We ran a mean-field microkinetic model on r2SCAN+rVV10//rev-vdW-DF2 (worse than guessing on published processes) on thermal ALD of Ir on Ir(111) from Ir(C2H4)2Cp, then chd (doses: 10 Pa for 2 s then 100 Pa for 10 s, with 5 s purges, chd: 1,3-cyclohexadiene) (remark: this model missed its lab check; the model has no sink for the precursor's carbon, so any that stays limits growth; no growth of Ir; that may be false, as this functional puts deposition too far uphill; not yet steady) and found that its net Ir growth per cycle at 200 °C is 0.072 atoms/nm².